DFT results

Within binary-encounter-Bethe (BEB) theory on Hartree-Fock orbitals with an ωB97M-V threshold, gaseous GaF (name: gallium monofluoride) (remark: not checked against measurements) is found to have an electron energy at the ionization cross section maximum of 94 eV.

gaseous C2F3Cl (name: chlorotrifluoroethylene) was studied in binary-encounter-Bethe (BEB) theory on Hartree-Fock orbitals with an ωB97M-V threshold (remark: not checked against measurements), where its electron energy at the ionization cross section maximum equals 100 eV.

gaseous APTES (name: (3-aminopropyl)triethoxysilane) was studied in binary-encounter-Bethe (BEB) theory on Hartree-Fock orbitals with an ωB97M-V threshold (remark: not checked against measurements), where its electron energy at the ionization cross section maximum equals 81 eV.

Within binary-encounter-Bethe (BEB) theory on Hartree-Fock orbitals with an ωB97M-V threshold, gaseous CS (name: carbon monosulfide) (remark: not checked against measurements) is found to have an electron energy at the ionization cross section maximum of 66 eV.

gaseous SiH2F2 (name: difluorosilane) was studied in binary-encounter-Bethe (BEB) theory on Hartree-Fock orbitals with an ωB97M-V threshold (remark: not checked against measurements), where its electron energy at the ionization cross section maximum equals 98 eV.

Within binary-encounter-Bethe (BEB) theory on Hartree-Fock orbitals with an ωB97M-V threshold, gaseous Htfac (name: trifluoroacetylacetone (enol)) (remark: not checked against measurements) is found to have an electron energy at the ionization cross section maximum of 100 eV.

gaseous acac (name: the neutral radical of the acetylacetonato ligand) was studied in binary-encounter-Bethe (BEB) theory on Hartree-Fock orbitals with an ωB97M-V threshold (remark: not checked against measurements), where its electron energy at the ionization cross section maximum equals 87 eV.

gaseous C2HF5 (name: pentafluoroethane) was studied in binary-encounter-Bethe (BEB) theory on Hartree-Fock orbitals with an ωB97M-V threshold (remark: not checked against measurements; its ionization threshold is unsure), where its electron energy at the ionization cross section maximum equals 125 eV.

Within binary-encounter-Bethe (BEB) theory on Hartree-Fock orbitals with an ωB97M-V threshold, gaseous CF3COMe (name: 1,1,1-trifluoroacetone) (remark: not checked against measurements) is found to have an electron energy at the ionization cross section maximum of 107 eV.

Within binary-encounter-Bethe (BEB) theory on Hartree-Fock orbitals with an ωB97M-V threshold, gaseous (SiMe2O)3 (name: hexamethylcyclotrisiloxane) (remark: not checked against measurements) is found to have an electron energy at the ionization cross section maximum of 78 eV.

gaseous [GaF3]2 (name: gallium trifluoride dimer) was studied in binary-encounter-Bethe (BEB) theory on Hartree-Fock orbitals with an ωB97M-V threshold (remark: not checked against measurements; its ionization threshold is unsure), where its electron energy at the ionization cross section maximum equals 132 eV.

gaseous GeH2FCl (name: chlorofluorogermane) was studied in binary-encounter-Bethe (BEB) theory on Hartree-Fock orbitals with an ωB97M-V threshold (remark: not checked against measurements), where its electron energy at the ionization cross section maximum equals 78 eV.